DFT results

alpha-alumina (space group #167), temperature: 300, bands: hse06, carriers: electrons, doping: 19 | phonons at Γ and the response to a field (r2SCAN) | static relative permittivity supplied to AMSET: 9.9 | effective polar optical phonon energy ħω_po: 104 meV
CsPbSb (space group P3m1), temperature: 600, bands: hse06, carriers: holes, doping: 19 | phonons at Γ and the response to a field (r2SCAN+rVV10) | static relative permittivity supplied to AMSET: 14.2 | effective polar optical phonon energy ħω_po: 11 meV
YRhTe (yttrium rhodium telluride) (space group #216), temperature: 600, bands: hse06, carriers: holes, doping: 19 | phonons at Γ and the response to a field (r2SCAN+rVV10) | static relative permittivity supplied to AMSET: 18.7 | effective polar optical phonon energy ħω_po: 23 meV
alpha-GeTe (space group R3m), temperature: 900, bands: hse06, carriers: electrons, doping: 19 | phonons at Γ and the response to a field (r2SCAN) | static relative permittivity supplied to AMSET: 59.1 | effective polar optical phonon energy ħω_po: 20 meV
CdSb2 (cadmium antimonide) (space group #14) | phonons at Γ and the response to a field (r2SCAN+rVV10) | static relative permittivity supplied to AMSET: 15.4 | effective polar optical phonon energy ħω_po: 11 meV
CdTe3 (space group C2/c), temperature: 600, bands: hse06, carriers: holes, doping: 19 | phonons at Γ and the response to a field (r2SCAN+rVV10) | static relative permittivity supplied to AMSET: 118.5 | effective polar optical phonon energy ħω_po: 11 meV
BaSnGeAs2 (space group #105), temperature: 300, bands: hse06, carriers: electrons, doping: 19 | phonons at Γ and the response to a field (r2SCAN) | static relative permittivity supplied to AMSET: 21.6 | effective polar optical phonon energy ħω_po: 14 meV
antimony telluride (space group #186), temperature: 600, bands: hse06, carriers: holes, doping: 19 | phonons at Γ and the response to a field (r2SCAN+rVV10) | static relative permittivity supplied to AMSET: 119.3 | effective polar optical phonon energy ħω_po: 18 meV
thorium(IV) phosphide (space group #220), temperature: 600, bands: hse06, carriers: electrons, doping: 19 | phonons at Γ and the response to a field (r2SCAN) | static relative permittivity supplied to AMSET: 34.4 | effective polar optical phonon energy ħω_po: 36 meV
HgZnGa4O8 (mercury zinc gallium oxide) (space group #216), temperature: 300, bands: hse06, carriers: electrons, doping: 19 | phonons at Γ and the response to a field (r2SCAN) | static relative permittivity supplied to AMSET: 12.6 | effective polar optical phonon energy ħω_po: 64 meV
CdSb2O4 (space group #135), temperature: 900, bands: hse06, carriers: holes, doping: 19 | phonons at Γ and the response to a field (r2SCAN) | static relative permittivity supplied to AMSET: 9.8 | effective polar optical phonon energy ħω_po: 34 meV
Pb4Te3S (space group #166), temperature: 600, bands: hse06, carriers: holes, doping: 19 | phonons at Γ and the response to a field (r2SCAN+rVV10) | static relative permittivity supplied to AMSET: 374.2 | effective polar optical phonon energy ħω_po: 17 meV
Mg17HgSi9 (space group R3), temperature: 300, bands: hse06, carriers: holes, doping: 19 | phonons at Γ and the response to a field (r2SCAN) | static relative permittivity supplied to AMSET: 23.4 | effective polar optical phonon energy ħω_po: 34 meV
Cu6HfTaTe7I (space group Cm) | phonons at Γ and the response to a field (r2SCAN+rVV10) | static relative permittivity supplied to AMSET: 8.6 | effective polar optical phonon energy ħω_po: 16 meV
Cu2CdO4 (space group I41/a), temperature: 900, bands: hse06, carriers: electrons, doping: 19 | phonons at Γ and the response to a field (r2SCAN) | static relative permittivity supplied to AMSET: 13.6 | effective polar optical phonon energy ħω_po: 34 meV
KSnSb (potassium tin antimonide) (space group #186), temperature: 600, bands: hse06, carriers: electrons, doping: 19 | phonons at Γ and the response to a field (r2SCAN) | static relative permittivity supplied to AMSET: 12.2 | effective polar optical phonon energy ħω_po: 16 meV